First-principles data

Pt2Ni5 (space group I4/mmm) / SevenNet-l3i5 (machine-learned potential) / lowest optical phonon at the zone centre (negative if imaginary) 40.44 cm⁻¹
AuSn2 (space group No. 15), (001) surface plane, 6.4 Å slab / HISS (remark: doubtful) / density of states within about 0.2 eV of the Fermi level 0.477 states/eV per atom
Gd2S3-type yttrium oxide / DFT-PBEsol / energy of formation -3.6 eV per atom [measured: Y2O3 (Ia-3): formation enthalpy -1900 kJ/mol (298 K)]
Ir7Rh3 (space group No. 12), (100) surface plane, 13.5 Å slab / hybrid DFT (HSE06) / theoretical band gap 0.0 eV
TaIr (space group No. 141) / DFT (r2SCAN) / lattice constant a 3.896 Å / lattice constant c 8.391 Å / density 19.46 g/cm³ / mean distance to the nearest neighbour 2.755 Å / shortest distance between two atoms 2.755 Å
YPd2Si2 (space group I4/mmm), (100) surface, 6.1 Å film / MS-PBEl (remark: doubtful: it includes the strain energy of another functional's geometry) / surface energy 1.6 J/m²
TiAl8 (space group No. 139), (001) surface plane, 3.9 Å slab / DFT-PBEsol (remark: doubtful) / density of states within about 0.2 eV of the Fermi level 0.613 states/eV per atom
tetragonal Pt3Al (space group No. 127), Cr atom occupying a Pt lattice site (site 1 of 3), 1/24 substitution / DFT-PBEsol / density of states within about 0.4 eV of the Fermi level 0.529 states/eV per atom / spin polarisation near the Fermi level 10.05 % / net spin moment of the cell 3.032 μB / largest spin moment on one atom 2.890 μB
HfSn4SSe9, Al atom occupying a Sn lattice site (site 2 of 4) in a sheet, 12.5% Al-doped / DFT (r2SCAN) (remark: doubtful) / net spin moment of the cell 0.333 μB / largest spin moment on one atom 0.066 μB
YRh4Ga2Al (space group No. 166), (10-10) surface plane, 5.0 Å slab / HSE12s / work function 3.9 eV
Ba2MgAs2 (space group No. 36) / MACE-MPA-0 (machine-learned potential) / shear modulus (Hill average) 18.28 GPa / Young's modulus (Hill average) 46.30 GPa / Poisson's ratio (Hill average) 0.266 / longitudinal speed of sound in a polycrystal 3.580 km/s / transverse speed of sound in a polycrystal 2.021 km/s / elastic Debye temperature 208.0 K
ordered Zr0.5Ti0.5B2 (space group No. 191), (11-20) surface plane, 4.6 Å slab / SevenNet-l3i5 (machine-learned potential) / surface energy 2.9 J/m²